Simulation summary

CoFe₃Nb₂ (space group P6₃/mmc), substitutional Al on the Fe site, substituted fraction x = 1/18 by DFT-PBEsol -> N(E) within ~0.4 eV of EF 1.293 states/eV per atom, spin polarization around the Fermi energy 4.04 %, net spin magnetization integrated over the cell 12.92 μB, maximum site-projected spin moment 1.138 μB
SrPdCuAsSb (space group Cmme), P substituting for As, 1 in 6 by BEEF-vdW (remark: doubtful: it includes the strain energy of another functional's geometry) -> substitution energy 0.08 eV